- *O$_{3}$ → *O$_{2}$ + *O over Ir(211): harmonic transition-state theory on optB88-vdW//rev-vdW-DF2 (remark: the same calculation in rev-vdW-DF2 missed its lab check on barriers; a stray imaginary mode, so a lower structure may lie near; it probably has a faster way to split; no saddle, as the path falls straight to the products) log10 k$_{f}$(200 °C) in s⁻¹ 12.1, log10 k$_{f}$(300 °C) in s⁻¹ 12.1, log10 k$_{f}$(400 °C) in s⁻¹ 12.1
- the reaction CH3CH2O* → CH3CHO* + H* on Mo(110): harmonic transition-state theory on r2SCAN+rVV10//rev-vdW-DF2 (remark: the same calculation in rev-vdW-DF2 missed its lab check on barriers) log10 k$_{f}$(200 °C) in s⁻¹ 5.8, log10 k$_{f}$(300 °C) in s⁻¹ 7.0, log10 k$_{f}$(400 °C) in s⁻¹ 7.9, log10 of the backward rate constant in site⁻¹ s⁻¹ at 300 °C and unit coverages 4.0
- SiCl$_{3}$N(C(CH$_{3}$)(NCH(CH$_{3}$)$_{2}$))(CH(CH$_{3}$)$_{2}$)* → iPr-amd* + SiCl$_{3}$* on the Si-terminated NiSi$_{2}$(111) surface, iPr-amd: N,N'-diisopropylacetamidinate: harmonic transition-state theory on optB88-vdW//rev-vdW-DF2 (remark: the same calculation in rev-vdW-DF2 missed its lab check on barriers; a lower, chelated state may have been missed; the saddle is mainly another motion than the bond's breaking) log10 k$_{f}$(200 °C) in s⁻¹ 2.4, log10 k$_{f}$(300 °C) in s⁻¹ 3.8, log10 k$_{f}$(400 °C) in s⁻¹ 4.9
- the reaction AlH3Cl* → AlH3* + Cl* on Cu(111): harmonic transition-state theory on RPBE//rev-vdW-DF2 log10 k$_{f}$(200 °C) in s⁻¹ 4.3, log10 k$_{f}$(300 °C) in s⁻¹ 5.8, log10 k$_{f}$(400 °C) in s⁻¹ 6.9, log10 of the backward rate constant in site⁻¹ s⁻¹ at 300 °C and unit coverages 11.8
- scission of chemisorbed COH into adsorbed CO and adsorbed H on CsCl-type RuSi(110) with Ru/Si termination: harmonic transition-state theory on RPBE//rev-vdW-DF2 log10 k$_{f}$(200 °C) in s⁻¹ 8.0, log10 k$_{f}$(300 °C) in s⁻¹ 8.9, log10 k$_{f}$(400 °C) in s⁻¹ 9.6, log10 of the backward rate constant in site⁻¹ s⁻¹ at 300 °C and unit coverages -6.1
- Ta(CH$_{2}$)* dissociation to Ta* + CH$_{2}$* over Al-terminated Al$_{3}$Ta(110): harmonic transition-state theory on RPBE//rev-vdW-DF2 (remark: the saddle has no imaginary mode on a rigid slab) log10 k$_{f}$(200 °C) in s⁻¹ -4.3, log10 k$_{f}$(300 °C) in s⁻¹ -1.5, log10 k$_{f}$(400 °C) in s⁻¹ 0.5, log10 of the backward rate constant in site⁻¹ s⁻¹ at 300 °C and unit coverages 5.0
- elementary step CH$_{3}$Cl* → CH$_{3}$* + Cl* at the Al/Sc-terminated (111) surface of Al$_{3}$Sc: harmonic transition-state theory on rev-vdW-DF2 (remark: this method missed its lab check on barriers) log10 k$_{f}$(200 °C) in s⁻¹ 8.5, log10 k$_{f}$(300 °C) in s⁻¹ 9.4, log10 k$_{f}$(400 °C) in s⁻¹ 10.1, log10 of the backward rate constant in site⁻¹ s⁻¹ at 300 °C and unit coverages -5.3, log10 of the probability of reaction per surface impingement from the gas at 300 °C -0.7
- the reaction SiH3SiH2* → SiH3* + SiH2* on Ru(10-15): harmonic transition-state theory on r2SCAN+rVV10//rev-vdW-DF2 (remark: the same calculation in rev-vdW-DF2 missed its lab check on barriers; an adsorbate has partly split; a lower path, on which other bonds change too, may exist) log10 k$_{f}$(200 °C) in s⁻¹ 9.0, log10 k$_{f}$(300 °C) in s⁻¹ 9.7, log10 k$_{f}$(400 °C) in s⁻¹ 10.1
- the reaction Ru(Cp)* → Ru(cyclo[CCHCHCHCH])* + H* on Al-terminated RuAl(100): harmonic transition-state theory on r2SCAN+rVV10//rev-vdW-DF2 (remark: the same calculation in rev-vdW-DF2 missed its lab check on barriers) log10 k$_{f}$(200 °C) in s⁻¹ -10.7, log10 k$_{f}$(300 °C) in s⁻¹ -6.6, log10 k$_{f}$(400 °C) in s⁻¹ -3.8, log10 of the backward rate constant in site⁻¹ s⁻¹ at 300 °C and unit coverages 3.3
- SiCl$_{2}$N(CH$_{3}$)$_{2}$(ads) → N(CH$_{3}$)$_{2}$(ads) + SiCl$_{2}$(ads) on C49-TiSi$_{2}$(021) (Si termination, a < c < b): harmonic transition-state theory on RPBE//rev-vdW-DF2 (remark: the barrier may be too low, as DFT didn't follow the whole path) log10 k$_{f}$(200 °C) in s⁻¹ 10.3, log10 k$_{f}$(300 °C) in s⁻¹ 10.9, log10 k$_{f}$(400 °C) in s⁻¹ 11.3, log10 of the backward rate constant in site⁻¹ s⁻¹ at 300 °C and unit coverages 7.7
- cleavage of hydrogen from surface-bound AlHI$_{2}$, with AlI$_{2}$ and H both staying adsorbed, on θ-CuAl$_{2}$(001) terminated by aluminum: harmonic transition-state theory on optB88-vdW//rev-vdW-DF2 (remark: the same calculation in rev-vdW-DF2 missed its lab check on barriers) log10 k$_{f}$(200 °C) in s⁻¹ 8.2, log10 k$_{f}$(300 °C) in s⁻¹ 9.1, log10 k$_{f}$(400 °C) in s⁻¹ 9.7, log10 of the backward rate constant in site⁻¹ s⁻¹ at 300 °C and unit coverages 8.4, log10 of the probability of reaction per surface impingement from the gas at 300 °C 0.0
- reaction HCl* → Cl* + H* on Si-terminated tetragonal MoSi2(112) precovered with 3.2 Cl per nm², cell cross-section 1.24 nm^2: harmonic transition-state theory on optB88-vdW//rev-vdW-DF2 (remark: the same calculation in rev-vdW-DF2 missed its lab check on clean surfaces' barriers) log10 k$_{f}$(200 °C) in s⁻¹ 9.0, log10 k$_{f}$(300 °C) in s⁻¹ 9.7, log10 k$_{f}$(400 °C) in s⁻¹ 10.1, log10 of the backward rate constant in site⁻¹ s⁻¹ at 300 °C and unit coverages -0.3